Computed values

In₃LuO₆ (I2₁2₁2₁, No. 24); DFT-r2SCAN; mean atomic volume: 13.4 Å³ per atom
GeHfO₄ (I4₁/a, No. 88), Hᵢ defect; derived from HSE06, and from the study of a defect (r²SCAN, against HSE06's band edges); H⁺ formation energy at the hydrogen donor level: 2.70 eV
O₃Te (Fd3̄m, No. 227); r²SCAN+rVV10; total magnetic moment per atom: 0.00 μB/atom
I₂O₁₈Zn₁₁ (P3̄, No. 147); DFT-r2SCAN; B_0: 135 GPa
Co2ZrGe (Pnma); DFT-r2SCAN; mean atomic volume: 14.4 Å³ per atom
C₂Ca (P3̄m1, No. 164); r²SCAN+rVV10; G-modulus: 49 GPa; Young's modulus: 120 GPa
Al₂C₁₁O₆Sc₂Si₁₁ (0001) surface (P3m1, No. 156); band alignment in G0W0 (on r²SCAN's bands); E_vac − E_VBM at the G0W0 level: 8.55 eV; E_vac − E_CBM (G0W0, most stable face): 5.61 eV
BrPZn₂ (I4̄2d, No. 122); the study of doping limits (r²SCAN, against HSE06's band edges); E_pin(p-type) − E_VBM: 0.75 eV; E_C − E_F at the n-type doping limit: 0.86 eV; doping limit (lesser of n-type and p-type): 0.75 eV